{"formula": "the Σ43 (556)[1-10] symmetric tilt grain boundary in bcc Ta", "xc": "PBEsol + Landauer transport", "remark": "the same calculation in r2SCAN missed its lab check; a lower structure may exist; may depend on the cell's size", "specific resistance [fΩ m²]": 1.12, "1 − T̄ (T̄ = mean electron transmission probability) [%]": 66.3, "specific Landauer conductance (per unit area) [×10¹⁵ S/m²]": 0.5943}
{"formula": "reaction Al(acac)(CH3)2* → Al(acac)(CH3)* + CH3* on Rh(111)", "case": "acac: acetylacetonate", "xc": "rev-vdW-DF2", "Al-C separation at the saddle point for the dissociating bond [Å]": 2.85, "absolute value of the transition-state imaginary frequency, frozen slab [cm⁻¹]": 114, "net Bader charge of the adsorbate at the transition state [e]": 0.02, "ΔZPE‡ (forward) [eV]": -0.03}
{"formula": "F_O in amorphous In-Ga-Zn-O (In:Ga:Zn = 5:1:3)", "xc": "r²SCAN", "remark": "a learned potential made the glass; not checked against measurements; some sites trap no further electrons; some of its traps are shallow in r2SCAN, and may ionise in a larger cell", "σ[ε(+1/-1)], site-to-site [eV]": 0.29}
{"formula": "α-cristobalite SiO2(101) slab bearing 4.9 fluorine atoms per square nanometer", "case": "recoil ejection of O from the surface, kick along the outward normal to the O atom, which has 2 O-Si bonds to the surface and lies 1.42 Å below the highest atom, 1.63 nm² cell at 0 K", "xc": "r²SCAN", "remark": "not checked against measurements", "unrelaxed removal energy of neutral O (all atoms fixed) [eV]": 9.50}
{"formula": "water-induced Si–N bond scission in aqueous Si(OH)3-NHCH3 (a molecular model of SiCN)", "case": "3 further explicit waters, in pure water, associative path", "xc": "DLPNO-CCSD(T)/CBS//B3LYP-D4 plus ωB97M-V/SMD solvation", "remark": "this method missed its lab check; the change with temperature is unreliable; ωB97M-V's Si-N barriers are far below those from measured etch rates", "base-10 logarithm of the per-bond Eyring rate (s⁻¹) in neat water at 80 °C": 2.7, "base-10 logarithm of the per-bond Eyring rate (s⁻¹) in neat water at 160 °C": 2.7}
{"formula": "gaseous ZrEt4⁺", "case": "doublet, rearranged, cation of: tetraethylzirconium", "xc": "ωB97X-D3(BJ)", "d_min(Zr–C) [Å]": 2.162}
{"formula": "antiparallel bilayer of PtS2 with its upper layer shifted 5/12 of the cell's long diagonal from AbC CbA stacking", "case": "under a vertical pressure of 1 GPa, sites lettered from the bottom, anions in capitals, AbC AcB is at 1/3", "xc": "r2SCAN+rVV10", "remark": "not checked against measurements", "energy (enthalpy) change on going from AbC AcB to this stacking [meV per unit cell]": 17.83, "spacing of the atomic planes bounding the van der Waals gap [Å]": 2.853, "potential step (top vacuum minus bottom vacuum) [mV]": 77.9}
{"formula": "clean Ir(111)", "case": "Cl atom (bonded to Mo) of intact adsorbed MoCl5, coverage 0.98 per nm²", "xc": "RPBE ΔSCF on r2SCAN+rVV10 geometries", "remark": "not checked against measurements; may be in another magnetic state; a charge-transfer final state, so the main line may lie higher", "BE(Cl 2p3/2) + Φ(adsorbate-free surface) − BE(Cl 2p3/2, Cl bonded to H in HCl gas) [eV]": -4.73}
{"formula": "a-InGaZnO4 (cooling rate 270 K/ps)", "case": "O atom (neighbours Ga at 1.80 Å (which has 4 O), Ga at 1.88 Å (5 O), In at 2.05 Å (6 O)), defect-free, quenched sample 4, 1 eV broadening, energy scale calibrated to ZnO's measured peak", "xc": "r2SCAN with a full core hole", "remark": "not checked against measurements; a learned potential made the glass", "σ_peak (O K-edge absorption, 1st of 3 peaks) [Mb]": 1.14, "oxygen K-edge photoabsorption cross section at peak 2 of 3 [Mb]": 0.71, "maximum cross-section of the 3rd of 3 peaks in the O K-edge absorption spectrum [Mb]": 0.42}
{"formula": "gas-phase dissociation SiMe(OH) → SiMe + OH", "xc": "r2SCAN-D4//ωB97X-D3(BJ)", "remark": "not checked against measurements", "bond dissociation energy (BDE) at 0 K [eV]": 5.08}
{"formula": "PtAl", "sg": "#198", "case": "self-supporting film (orientation (100), thickness 2.19 nm), 18 atomic layers, both faces Al/Pt-terminated and cut 0.92 Å above the next Al/Pt layer", "xc": "r²SCAN", "remark": "not checked against measurements", "energy per atom relative to the bulk crystal at 0 K [eV/atom]": 0.127, "excess energy normalized by the nominal surface area at 0 K [J/m^2]": 1.54}
{"formula": "OBO* → BO* + O* on Ru(0001)", "xc": "RPBE//rev-vdW-DF2", "ETS − EIS, with the adsorbed reactant as initial state [eV]": 1.17}
{"formula": "2H-WS2 (space group P63/mmc) with Ta replacing 4.17% of the W atoms (7.7×10²⁰ cm⁻³)", "case": "bulk layered crystal, periodic array of neutral dopants, at the undoped r2SCAN+rVV10 lattice, no spin-orbit coupling", "xc": "TASK on r2SCAN+rVV10 geometries", "remark": "the same calculation in HSE06 missed its lab check", "computed ΔEg (undoped host, same hole density, jellium background) [eV]": 0.005, "optical effective mass of the undoped host with the same number of holes in a jellium background [m0]": 0.761, "unscreened plasma energy of the undoped host at the same hole concentration with a jellium background [eV]": 1.18}
{"formula": "SiF4 adsorbed on 4H-SiC(0001), with one H on each top Si atom", "case": "coverage 1.02 per nm², intact", "xc": "HSE06-D3//r2SCAN+rVV10", "remark": "not checked against measurements", "adsorption energy E_ads (negative = exothermic) [eV]": -0.23}
{"formula": "one Ga atom replacing one Al atom 5.4 Å under the Al-terminated (110) face of Al3Ti", "xc": "RPBE on rescaled rev-vdW-DF2 geometries", "remark": "the same calculation in rev-vdW-DF2 missed its lab check on pure metals", "Ga-on-Al defect formation energy E_f (chemical potentials: gas-phase GaH3 − 3/2 H2 for Ga, elemental solid for Al) [eV]": -1.11}
{"formula": "bare GaN(10-10) slab with one In replacing the nearest like top-layer atom that is not bonded to the active site", "case": "reaction Ga(CH3)3(g) → Ga(CH3)2* + CH3* (dissociative adsorption; Ga(CH3)2 goes to the N atom and CH3 to the Ga atom) at two bonded surface atoms (bare Ga and bare N), 1.32 nm² cell", "xc": "transition-state theory on RPBE//r2SCAN+rVV10", "remark": "r2SCAN+rVV10 missed its lab check on barriers", "log₁₀ of the rate of crossing the barrier from the gas, per free site, in s⁻¹, at p = 1 Torr and T = 1100 °C": -0.2}
{"formula": "the gas-phase ion-pair formation e⁻ + GeH2Br → GeHBr⁺ + H⁻ + e⁻", "xc": "r2SCAN-D4//ωB97X-D3(BJ)", "remark": "not checked against measurements", "thermodynamic threshold energy at 0 K [eV]": 10.43}
{"formula": "α-aluminum(III) oxide", "case": "vanadium at the aluminum position, charge +2", "xc": "r²SCAN", "3-atom average of the O net atomic charge (Bader) at 1.8 Å from the defect center [e]": -1.30, "3-atom average of the O net atomic charge (Bader) at 2.0 Å from the defect center [e]": -1.50, "q_Bader(Al) for one atom 2.7 Å from the defect center [e]": 2.51, "3-atom average of the Al net atomic charge (Bader) at 2.9 Å from the defect center [e]": 2.51, "3-atom average of the O net atomic charge (Bader) at 3.2 Å from the defect center [e]": -1.67, "2-atom average of the Al net atomic charge (Bader) at 3.3 Å from the defect center [e]": 2.51}
{"formula": "bismuth-doped HfO2 in the polar Pca2_1 phase, Bi on 6.25% of cation sites with compensating V_O on 1.56% of O sites", "case": "stress-free, one quasi-random Hf30Bi2O63 cell, single domain, axis 1 the long one and 3 along the polarization as counted from fluorite", "xc": "r2SCAN+rVV10", "remark": "not checked against measurements", "elastic stiffness coefficient c44 (Voigt notation) [GPa]": 93, "elastic stiffness coefficient c55 (Voigt notation) [GPa]": 88, "elastic stiffness coefficient c66 (Voigt notation) [GPa]": 124}
{"formula": "gaseous Zr(O)H2⁻", "case": "doublet, anion of: dihydridooxozirconium", "xc": "ωB97X-D3(BJ)", "net atomic charge of zirconium in the Hirshfeld scheme [e]": 0.09, "net atomic charge of oxygen in the Hirshfeld scheme [e]": -0.56, "q_Hirshfeld per H atom [e]": -0.27, "Hirshfeld spin density on Zr": 0.98, "Hirshfeld spin density on O": 0.00, "Hirshfeld Nα − Nβ for each H atom": 0.01}
{"formula": "Si(100)-(2×1), with one OH and one H on each dimer, and every OH on the same side of the row", "case": "band of the N-C stretch of CH3 bonded to N (mixed with the C-C stretch of CH3 bonded to C; the lower in wavenumber of 2 such; 3 modes per cell) at the reacting site after the step O-H* + Hf(NEtMe)4 → O-Hf(NEtMe)3* + HNEtMe, 1.2 nm² cell", "xc": "PBEsol", "remark": "not checked against measurements; the product may have lower forms; rough, from few k-points", "sum of the two in-plane components of the infrared intensity per cell [km/mol]": 240}
{"formula": "H loss from CH3O* to give HCHO* and H* on Si-terminated C49-TiSi2(021) (a axis shortest, b axis longest)", "xc": "harmonic transition-state theory on rev-vdW-DF2", "remark": "this method missed its lab check on barriers; the surface itself rearranges", "log10 kb (s⁻¹ per site, unit coverages) at 300 °C": 2.2}
{"formula": "clean Si(001)-2×1, strained by −3.0% in its plane", "case": "reaction N (adatom) + Si (top layer) → N (top layer) + Si (adatom) (an adatom's exchange into the top layer), 2.22 nm² cell", "xc": "r2SCAN+rVV10", "remark": "not checked against measurements", "energy change of the reaction [eV]": 0.03}
{"formula": "vacuum-separated HfO2 (101) slab containing 8 cation planes and constructed from the tetragonal structure (space group P42/nmc)", "case": "indexed on a 3.6 × 3.6 × 5.2 Å cell, with 4 × (O replaced by 2 F) on each face per 45 Å² cell", "xc": "r2SCAN+rVV10", "remark": "the same calculation in HSE06 missed its lab check; it may have no barrier to the lower form; only metastable; the k-mesh can miss a band edge", "bulk-referenced ionization potential on the side with the higher vacuum level [eV]": 8.26, "ionization energy (IE) from the bulk VBM to the lower of the two faces' vacuum levels [eV]": 8.11}
{"formula": "otherwise Cl-covered Si(001)-2×1", "case": "reaction SiCl2(g) → SiCl2* (addition to dangling bonds; the Si atom bridges the two sites) at the two atoms of one dimer (bare Ge and bare Ge), 2.36 nm² cell", "xc": "r2SCAN+rVV10", "zero-point energy correction to the reaction energy from the separated reactants to the product [eV]": 0.07}
{"formula": "bare NiSi(010), in the setting Pnma, whose b is the shortest axis", "case": "C atom (in C3NiO3; bonded to O and Ni; one of 2 alike) of reacted Ni(CO)4 (split into C3NiO3 (on Ni and Si) and CO (on Ni)), coverage 0.89 per nm²", "xc": "RPBE ΔSCF on r2SCAN+rVV10 geometries", "remark": "its lab check passed, but had no case like this; the thin slab distorts; the surface is metastable, as it has a lower form; other products may be lower", "EB(C 1s) (EF = 0, calibrated to one experimental line) [eV]": 286.05}
{"formula": "TiN (titanium(III) nitride)", "sg": "#225", "case": "migration of the iodine interstitial, at rest I takes a site of N and pushes that atom out, under 1 bar of I2, as if the solution stayed dilute and no compound formed", "xc": "PBEsol + harmonic transition-state theory on rescaled r2SCAN geometries and vibrations", "remark": "not checked against measurements; the small cell strains the interstitial, raising its energy; the small cell strains the saddle, raising its energy; a lower path may have been missed", "log₁₀ of the permeability Φ (atoms m⁻¹ s⁻¹) at 100 °C": -229.0, "log₁₀ of the permeability Φ (atoms m⁻¹ s⁻¹) at 400 °C": -119.1, "log₁₀ of the permeability Φ (atoms m⁻¹ s⁻¹) at 800 °C": -68.1}
{"formula": "gaseous SeF", "case": "name: selenium monofluoride", "xc": "ωB97M-V//ωB97X-D3(BJ)", "EA_adiab [eV]": 2.20}
{"formula": "Si(nPr)Cl3 adsorbed on Mo(110), with half a layer of O in threefold hollows (2×1)", "case": "coverage 0.89 per nm², intact", "xc": "r2SCAN+rVV10", "remark": "at best metastable, as a reacted form is lower in r2SCAN+rVV10", "shortest Cl(adsorbate)-Mo(surface) bond length [Å]": 3.14, "largest-magnitude change in Si-Cl bond length on adsorption (signed) [Å]": 0.032}
{"formula": "CoSi2 (cobalt disilicide)", "sg": "#225", "case": "nickel at the cobalt position (Ni_Co)", "xc": "r²SCAN", "remark": "not checked against measurements", "relative formation energy of Ni (most stable site = 0) under extreme Co-rich conditions, at which a native defect forms at no energy cost [eV]": 0.00, "relative formation energy of Ni (most stable site = 0) under extreme Si-rich conditions, at which a native defect forms at no energy cost [eV]": 0.00, "defect formation energy relative to the lowest-energy Ni site, with chemical potentials halfway between their extremes [eV]": 0.00}
{"formula": "a free-standing (110) film of 7 cation layers cut from cubic (Fm-3m) ZrO2", "case": "bare, held to its symmetry", "xc": "one-shot HSE06 on r2SCAN+rVV10 orbitals and geometries", "remark": "not checked against measurements; keeps its phase only while its symmetry is held; the k-mesh can miss a band edge", "ionisation energy (mean of both faces) [eV]": 5.87, "mean electron affinity of the two faces [eV]": 1.31, "computed band gap (counting any surface states) [eV]": 4.57}
{"formula": "vanadium–cobalt neutral-atom pair in isolation", "case": "lowest electronic state found, spin-unrestricted", "xc": "scalar-relativistic r2SCAN", "net unpaired electron count at an internuclear distance of 0.2 Å": 2, "net unpaired electron count at an internuclear distance of 0.35 Å": 0.00, "net unpaired electron count at an internuclear distance of 0.4 Å": 0.00, "net unpaired electron count at an internuclear distance of 0.45 Å": 2, "net unpaired electron count at an internuclear distance of 0.5 Å": 2, "net unpaired electron count at an internuclear distance of 0.6 Å": 2}